First-principles data

| formula | symmetry | case | functional | result |
|---|---|---|---|---|
| Mg2Si | Fm-3m | -1.5% biaxial strain in the (110) plane | r2SCAN | E(ε) − E(0) 4.352 meV per atom; mean in-plane stress (negative in compression) -2.252 GPa |
| HfSeH2 | R-3m | -2% biaxial strain in the (0001) plane | optB88-vdW | E(ε) − E(0) 8.637 meV per atom; mean in-plane stress (negative in compression) -5.650 GPa |
| C3 Ca3 Se1 | P-6m2, #187 | -2.25% uniaxial strain along [0001], other dimensions held | rev-vdW-DF2 | E(ε) − E(0) 4.011 meV per atom; applied uniaxial stress (σ > 0 for tension) -3.057 GPa |
| Li1 Lu1 Ni1 Sn1 | F-43m, #216 | -1% biaxial strain in the (001) plane | OFR2 | E(ε) − E(0) 2.108 meV per atom; mean in-plane stress (negative in compression) -1.978 GPa |